Calculated properties

Compound  Space group  Theory  Remark  Result
RbAlC₄  P6₂22, no. 180  r2SCAN meta-GGA  -  density 1.54 g/cm³; energy above competing phases 349 meV/atom; cohesive energy 5.55 eV/atom
LiFe₂Ni₆Ge₄  P6/mmm, no. 191  r2SCAN meta-GGA  -  formation energy -0.18 eV per atom
Rb₂BiTaO₆  Fm3̄m, no. 225  HSE06 hybrid DFT  -  magnetic moment 0.00 μB per atom
Li2SrTiO4  Ama2  r2SCAN meta-GGA  -  density 3.67 g/cm³; energy above competing phases 43 meV/atom; cohesive energy 5.51 eV/atom
Na₄LiAlSe₄  I4̄, no. 82  HSE06 hybrid DFT  -  computed band gap 2.95 eV
RbMnCrF6  Imma  DFT (PBE)  -  volume 16.4 Å³ per atom
Ta2RuB2  P4/mbm  r2SCAN meta-GGA  -  shear modulus 192 GPa; Young's modulus 477 GPa
BaNi3O6  P-31m  r2SCAN+rVV10  -  volume 12.7 Å³ per atom
BaAc₂O₄  I4̄2d, no. 122  HSE06 hybrid DFT  -  volume 17.5 Å³ per atom
LiAl(CN₂)₂  C2/c, no. 15  TASK  -  computed excess of the least direct gap over the band gap in TASK 0.19 eV
KPrGeSe4  P21  r2SCAN meta-GGA  4f levels left out  computed band gap 2.08 eV
La₂SnOS₄  Pbam, no. 55  r2SCAN meta-GGA  -  density 5.42 g/cm³; cohesive energy 5.24 eV/atom
Mg₂Ru₄IrSi₃  R3̄m, no. 166  r2SCAN meta-GGA  -  volume 13.2 Å³ per atom
CsAgBrCl₂  I4/mmm, no. 139  HSEsol  -  computed least direct gap 0.40 eV; density 4.41 g/cm³; energy above competing phases 15 meV/atom
Eu₄Be₃Si₃F₂  R3m, no. 160  r2SCAN meta-GGA  the magnetic order is undecided  largest atomic moment 6.75 μB; magnetisation 1.45 T; size of the spin polarisation at Fermi level 96 %; lead of parallel spins over the best other order 0.0 meV per magnetic atom
Ba₂SrBN₃  P4mm, no. 99  r2SCAN+rVV10  -  volume 19.8 Å³ per atom